Calculations on Si (Fd-3m) with Bi on 0.781% of the Si sites (3.9×10²⁰ cm⁻³) (periodic array of neutral dopants, at the undoped r2SCAN lattice, no spin-orbit coupling) with TASK on r2SCAN geometries (remark: not checked against measurements) yield a cell volume times rms matrix element of the dopant potential between conduction states separated by 0.58 Å⁻¹ and lying 0.04 eV from the band edge of 68 eV Å³. Calculations on GaN (P63mc) with O on 1.39% of the N sites (6.1×10²⁰ cm⁻³) (periodic array of neutral dopants, at the undoped r2SCAN lattice, no spin-orbit coupling) with r²SCAN (remark: not checked against measurements) yield a cell volume times rms matrix element of the dopant potential between conduction states separated by 0.40 Å⁻¹ and lying 0.65 eV from the band edge of 150 eV Å³. Calculations on In2O3 (Ia-3) with Y on 3.12% of the In sites (9.5×10²⁰ cm⁻³) (periodic array of neutral dopants, site beside 6 O, at the undoped r2SCAN lattice, site symmetry 2, no spin-orbit coupling) with LAK on r2SCAN geometries (remark: not checked against measurements; another form is close in energy, and other methods may prefer it) yield a cell volume times rms matrix element of the dopant potential between conduction states separated by 0.62 Å⁻¹ and lying 1.21 eV from the band edge of 49 eV Å³. Calculations on R3m InGaZnO4 with 25% of the Zn atoms replaced by Ti (3.1×10²¹ cm⁻³) (layered Ga/Zn ordering, periodically repeated neutral impurities, r2SCAN lattice of the pure host crystal, spin-orbit coupling not included) with r²SCAN (remark: not checked against measurements; dopant states pin the Fermi level, so the carrier count is an estimate) yield a cell volume times rms matrix element of the dopant potential between conduction states separated by 1.12 Å⁻¹ and lying 2.69 eV from the band edge of 8 eV Å³. With r²SCAN, we obtain for the P42/mnm phase of SnO2 in which niobium substitutes for 2.08% of the tin atoms (5.7×10²⁰ dopants per cm³) (periodic charge-neutral doping, pristine r2SCAN lattice constants, SOC not included) (remark: not checked against measurements; dopant states pin the Fermi level, so the carrier count is an estimate) a cell volume times rms matrix element of the dopant potential between conduction states separated by 0.57 Å⁻¹ and lying 1.07 eV from the band edge of 51 eV Å³. Calculations on InP (F-43m) with Si replacing 3.12% of the In atoms (6.1×10²⁰ cm⁻³) (periodic doping, neutral charge state, lattice vectors held at pristine r2SCAN+rVV10 values, SOC off) with LAK on r2SCAN geometries (remark: not checked against measurements) yield a cell volume times rms matrix element of the dopant potential between conduction states separated by 0.93 Å⁻¹ and lying 0.90 eV from the band edge of 220 eV Å³. With r²SCAN, we obtain for heavily doped β-Ga2O3 (C2/m) in which F occupies 1.67% of the O positions (N_F = 9.5×10²⁰ cm⁻³) (neutral dopant in a periodic supercell, site coordinated by 3 Ga (1 tetrahedral), undoped r2SCAN lattice parameters, C_s site symmetry, without SOC) (remark: not checked against measurements; another form is close in energy, and other methods may prefer it) a cell volume times rms matrix element of the dopant potential between conduction states separated by 0.67 Å⁻¹ and lying 1.19 eV from the band edge of 52 eV Å³. With TASK on r2SCAN geometries, we obtain for hexagonal ZnO (P63mc) in which Mo substitutes for 2.08% of the Zn (dopant concentration 8.8×10²⁰ cm⁻³) (periodic charge-neutral doping, pristine r2SCAN lattice constants, SOC not included) (remark: not checked against measurements) a cell volume times rms matrix element of the dopant potential between conduction states separated by 0.60 Å⁻¹ and lying 1.05 eV from the band edge of 34 eV Å³.